compound & space group & case & functional & remark & strain normal to the (110) plane [%] \\
\hline
TiSiC$_2$ & P$\bar{4}$m2, #115 & -3% biaxial strain in the (110) plane & PBEsol & - & 3.520 \\
InGaN$_2$ & P$\bar{4}$m2, #115 & -1% biaxial strain in the (110) plane & PBEsol & - & 1.204 \\
B1 NaBr & - & -1.5% biaxial strain in the (110) plane & r2SCAN & doubtful & 0.869 \\
rutile RhO$_2$ & - & -4.5% biaxial strain in the (110) plane & PBEsol & - & 2.755 \\
BaS$_3$ & P$\bar{4}$2$_1$m, #113 & -3% biaxial strain in the (110) plane & PBEsol & - & 1.363 \\
B$_2$NP & I$\bar{4}$2d, #122 & +0.5% biaxial strain in the (110) plane & PBEsol & - & -0.140 \\
CuAu-ordered GaAlAs2 & P-4m2 & -1.2% biaxial strain in the (110) plane & PBEsol & - & 1.158 \\
β-cristobalite SiO2 & I-42d & -1.5% biaxial strain in the (110) plane & r2SCAN & - & 0.195 \\
AlBN$_2$ & P$\bar{4}$m2, #115 & +1% biaxial strain in the (110) plane & PBEsol & - & -0.949 \\
gamma-TiCu & P4/nmm & -3.6% biaxial strain in the (110) plane & PBEsol & - & 2.466 \\